formula & symmetry & system & method & remark & result \\
\hline
Mo$_2$Ga$_2$C & P6$_3$/mmc & Mo-site Si ($\mathrm{Si_{Mo}}$), 1/16 substitution & PET-MAD-S 1.6 (machine-learned potential) & - & substitutional energy 2.27 eV \\
(100) Ca$_6$ZnGa surface & I4/mmm & d$_{slab}$ = 7.8 Å & HSE06 hybrid DFT & - & theoretical E$_{gap}$ 0.00 eV \\
(010) Li$_2$TlCl$_3$ surface & Immm & d$_{slab}$ = 7.7 Å & r²SCAN+SOC & - & γ$_{surf}$ 0.17 J m-2 \\
MgLa$_2$HfO$_6$ & - & (11$\bar{2}$0) thin film, thickness ≈ 11 Å, Se substituted for the outermost O & HSE06 hybrid DFT & - & theoretical E$_{gap}$ 3.76 eV \\
(11$\bar{2}$0) CsLaTe$_2$ surface & R3m & d$_{slab}$ = 7.0 Å & HSE06 hybrid DFT & - & γ$_{surf}$ 0.43 J m-2 \\
MnCo$_5$Ga$_2$ & I4/mmm & - & r2SCAN meta-GGA & - & lowest optical phonon frequency at Γ (imaginary shown as negative) 162.5 cm^-1 \\
SrAgTeF & P4/nmm & - & DFT (PBEsol) & - & mean atomic volume 21.8 Å³/atom \\
TiPdZn2 & F-43m & (110) surface, 4.3 Å film & optB88-vdW & - & E$_{vac}$ − E$_F$ 4.63 eV \\
Nb$_4$Se$_7$S & P3m1 & - & rVV10 & - & mean atomic volume 22.4 Å³/atom \\
(11$\bar{2}$0) Cd$_2$Zn$_3$Se$_5$ surface & R3m & d$_{slab}$ = 4.1 Å & DFT (PBEsol) & - & CBM depth below vacuum 3.63 eV \\
Mg2Ir2Si & P4/mbm & neutral Si vacancy, 40-atom cell & r2SCAN meta-GGA & - & mean radial displacement of the defect's first coordination shell (positive outward) 0.056 Å; maximum change in position of a host atom 0.086 Å \\
nevskite (BiSe) & - & Bi-site Nb ($\mathrm{Nb_{Bi}}$) (site 1 of 3), 1/18 substitution & r²SCAN+D3(BJ) & - & cell length a 4.186 Å; cell parameter along the c axis 23.38 Å; mean dopant–neighbour distance over the 6 closest atoms 2.710 Å; relative change in mean atomic volume -1.326 % \\
HgBi$_2$ & P$\bar{3}$m1 & - & DFT (PBEsol) & doubtful: it relaxed to a cell whose proportions differ from the given one's by over 8% & DOS within ~0.2 eV of E$_F$ 0.362 states/eV per atom; mean carrier speed at the Fermi energy 7.577 10⁵ m/s \\
Ba$_4$Sr$_2$AlGaO$_2$ & I4/mmm & - & vdW-DF3-opt1 & doubtful: the cell and its end members may not have kept one structure & E$_{mix}$ (ref. Ba$_2$SrAlO and Ba$_2$SrGaO, both P4/mmm) 0.254 meV atom⁻¹ \\
Rh2Ni & P-3m1 & (10-10) surface, 9.1 Å film & HSE06 hybrid DFT & doubtful: the run may have ended in a false, metastable or unconverged electronic or spin state & net spin moment 0.73 μB/atom \\
HgNO$_3$I & Pnma & nanosheet, 2-layer & rVV10 & - & CBM effective mass 1.27 mₑ \\
CaRh2Si2 & I4/mmm & Ga substituting for Si, 1 in 10 & r2SCAN meta-GGA & - & substitutional energy 0.55 eV \\
FePt$_4$Zn & P4/mmm & - & DFT (PBEsol) & without LO-TO splitting & highest phonon wavenumber at q = 0 (without LO–TO splitting) 263 cm^-1 \\
Hf2ZrTiS8 & Pm & sheet, 2 layers & r²SCAN+D3(BJ) & - & CBM depth below vacuum 5.62 eV \\
(110) WRhPt surface & Imm2 & d$_{slab}$ = 8.9 Å & BLYP & - & theoretical E$_{gap}$ 0.00 eV \\
Sn$_3$Se$_4$ & R$\bar{3}$m & nanosheet, 2-layer & DFT-LDA & - & E$_{vac}$ − E$_F$ 5.22 eV \\
FeGa$_2$Al$_6$ & - & (10$\bar{1}$0) thin film, approximately 12 Å thick, indexed in the ordered unit cell, with Tl on the outermost Al sites & r2SCAN meta-GGA & doubtful & E$_{vac}$ − E$_F$ 4.15 eV \\
YNb2B6 & P6/mmm & (10-10) surface, 14.1 Å film & r²SCAN+SOC & - & theoretical E$_{gap}$ 0.00 eV \\
rocksalt HfC & Fm$\bar{3}$m & C-site F ($\mathrm{F_{C}}$), 1/16 substitution & r²SCAN+SOC & doubtful & substitutional energy -2.93 eV \\